| compound | space group | system | functional | remark | result |
|---|---|---|---|---|---|
| clean Ge(111)-(2×2) adatom reconstruction | - | reaction Ga(C2H5)3(g) → Ga(C2H5)2* + C2H5* (dissociative adsorption; Ga(C2H5)2 goes to the Ge rest atom and C2H5 to the Ge adatom) at an adatom and the nearest rest atom (bare Ge and bare Ge), in-plane supercell area 1.66 nm² | r2SCAN+rVV10 | - | bond distance of the new Ga-Ge bond in the product state 2.44 Å; bond distance of the new C-Ge bond in the product state 1.99 Å |
| gaseous YCl2(NiPr2) | - | name: dichloro(diisopropylamido)yttrium | binary-encounter-Bethe (BEB) theory on G0W0 levels//ωB97X-D3(BJ) | not checked against measurements | total ionisation cross section σ_ion for 10 eV electrons 0.310 Å²; total ionisation cross section σ_ion for 12 eV electrons 1.36 Å²; total ionisation cross section σ_ion for 15 eV electrons 5.02 Å²; total ionisation cross section σ_ion for 20 eV electrons 12.1 Å²; total ionisation cross section σ_ion for 30 eV electrons 21.9 Å²; total ionisation cross section σ_ion for 50 eV electrons 29.7 Å² |
| a-InGaZnO4 (cooling rate 3 K/ps) | - | O atom (bonded to 1 In and 3 Zn; 3.89 Å from the defect) at an O vacancy holding two H (charge +2; as one H on metal and a hydroxyl; the missing O was bonded to 2 In and 2 Zn; nearest metals In at 2.1 Å, In at 2.1 Å, Zn at 2.2 Å, Zn at 2.5 Å and Ga at 3.4 Å) | HSE06 on r2SCAN geometries | such values missed their lab check; a learned potential made the glass | ¹⁷O quadrupolar coupling constant C_Q -3.02 MHz |
| O2Ru | No. 136 | C_i diffusion, along the [001] axis of maximum diffusivity | r2SCAN + harmonic transition-state theory | not checked against measurements; run without spin, though r2SCAN would give the crystal moments; one hop wasn't confirmed by a DFT saddle, so a barrier may be higher; most of the impurity would be trapped at vacancies, so a measured diffusivity would be lower | log₁₀ D (D in m²/s) at 100 °C -20.6; log₁₀ D (D in m²/s) at 400 °C -14.5; log₁₀ D (D in m²/s) at 800 °C -11.7; Arrhenius activation energy Ea of diffusion at 400 °C 1.01 eV; log10 of the diffusion pre-exponential factor D0 (m²/s) at 400 °C -6.9 |